First-principles data

low-density non-crystalline InGaZnO₄ (mass density 4.75 g/cm³), In atom (bonded to 6 O; 3.84 Å from the defect) at an O vacancy (charge 0; the missing O was bonded to 2 Ga and 1 Zn; nearest metals Zn at 1.3 Å, Ga at 1.6 Å, Ga at 1.7 Å, Ga at 3.5 Å and In at 3.8 Å) by LAK on r2SCAN geometries (remark: such values missed their lab check, which had only other elements; a learned potential made the glass; the sign means little, as η is near 1) -> quadrupole coupling C_Q of ¹¹⁵In 231 MHz